Computed values

Q: What does r²SCAN give for Ga11O15N (P1)?
A: The atomic volume is 10.3 Å^3/atom.

Q: What does r²SCAN+rVV10 give for orthorhombic ordered InAs0.25P0.75 (Amm2)?
A: The lattice thermal conductivity along the a axis at 300 K from the Boltzmann transport equation with r2SCAN is 36.38 W m⁻¹ K⁻¹, the lattice thermal conductivity along the b axis at 300 K (BTE, r2SCAN) is 32.73 W m⁻¹ K⁻¹, the lattice thermal conductivity κ_L in the c direction at 300 K from the phonon BTE with the r2SCAN functional is 32.59 W m⁻¹ K⁻¹, the Λ_50 at 300 K (phonon BTE, r2SCAN) is 570.9 nm, the r2SCAN-BTE orientationally averaged lattice thermal conductivity at 300 K in the isotopically pure limit is 34.01 W m⁻¹ K⁻¹ and the τ_4ph⁻¹/τ_tot⁻¹ for heat-carrying modes (r2SCAN-BTE, T = 300 K) is 31.0 %.

Task: estimate the r²SCAN result for the (012) surface of TiRhSi (Pnma).
Answer: work function φ 4.16 eV

Task: estimate the r²SCAN result for a rhombohedral Ra3Lu4O9(01-12) slab (R-3).
Answer: specific surface energy 0.93 J/m²

Q: What does r²SCAN+DMFT at 600 K with no U on the anions, paramagnetic, from the conductivity under 0.5 eV give for hexagonal Ti2GeN (P6_3/mmc)?
A: The DMFT plasma frequency from the optical conductivity below 0.5 eV is 5.45 eV.

Task: estimate the r²SCAN result for a monoclinic Co19Si8B4(001) slab (C2).
Answer: specific surface energy 2.32 J/m²

Task: estimate the PBEsol result for hexagonal Zr2AlN (P6_3/mmc).
Answer: magnetization M 0.00 Bohr magnetons per atom

Q: What does r²SCAN give for Li3TbP2 (P-3m1)?
A: The shear modulus G is 57 GPa and the elastic modulus (E) is 132 GPa.

Q: What does Boltzmann equation in r²SCAN+rVV10 give for TeSe5 (C2)?
A: The Wigner coherence term as a fraction of the total lattice thermal conductivity at 300 K (r2SCAN, Boltzmann transport) is 6.26 %, the κ_L anisotropy (max/min) at 300 K from the r²SCAN phonon BTE is 3.50, the κ_lat along the lowest-conductivity axis (T = 300 K, BTE, r²SCAN) is 0.82 W m⁻¹ K⁻¹, the average phonon broadening relative to mode frequency at 300 K from the BTE with the r2SCAN functional is 2.59 % and the κ_l,avg (300 K, phonon BTE, r2SCAN) is 1.55 W m⁻¹ K⁻¹.

Task: estimate the r²SCAN+rVV10 result for orthorhombic ZrNb2H6 (Immm).
Answer: computed band gap E_g 0.00 eV

Q: What does Boltzmann equation in r²SCAN, with Al's mass set to 65.4 give for monoclinic Zn2Al2S5 (C2) (temperature: 300, grain: 20, mass of: Al, mass: 65.4)?
A: The mean phonon thermal conductivity κ_ph for 20 nm grains at 300 K from the Boltzmann transport equation with r2SCAN force constants and an altered mass for one atomic species is 1.87 W m⁻¹ K⁻¹.

Q: What does HSE06 give for monoclinic NiVO4 (C2/c)?
A: The atomic volume is 11.2 Å^3/atom.